Simulation summary

K$_2$SrHfH$_8$ [#82]
functional: DFT (r2SCAN)
enthalpy of formation: -0.43 eV atom⁻¹